Computed values

ordered Mg₀.₅Zn₀.₅S₀.₇₅Se₀.₂₅ (No. 156), (112̄0) face, slab thickness = 5.9 Å by GGA-PBEsol => surface energy 0.54 J/m2
GeTi (No. 194), (0001) face, slab thickness = 7.6 Å by PET-OMat-S (machine-learned potential) => surface energy 1.14 J/m2
Y2In (P63/mmc), (10-10) surface, 9.2 Å film by GGA-PBEsol => surface energy 1.19 J/m2
Ta2W (Fmmm), (100) surface, 8.1 Å film by GGA-PBE (remark: doubtful: it includes the strain energy of another functional's geometry) => surface energy 3.07 J/m2
MgNa₂Sn (No. 194), (101̄0) face, slab thickness = 13.0 Å by SCAN (remark: doubtful: it includes the strain energy of another functional's geometry) => surface energy 0.81 J/m2
Al₂GaP₃ (No. 156), (112̄0) face, slab thickness = 3.9 Å by GGA-PBEsol => surface energy 0.77 J/m2
AuRb (No. 221), (110) face, slab thickness = 11.9 Å by RPBE (remark: doubtful: it includes the strain energy of another functional's geometry) => surface energy 0.09 J/m2
C40 CrSi₂, (0001) face, slab thickness = 10.6 Å by BLYP (remark: doubtful: it includes the strain energy of another functional's geometry) => surface energy 1.18 J/m2